First-principles data

At the DFT (r2SCAN) level, ScVB4 (space group P6/mmm) shows an electronic density of states near the Fermi level (within about 0.2 eV) of 0.196 states/eV per atom.
According to SevenNet-0 (machine-learned potential), the (101) surface of YScSn (space group P4/nmm) (7.7 Å film) has an E$_{surf}$ of 0.93 J/m^2.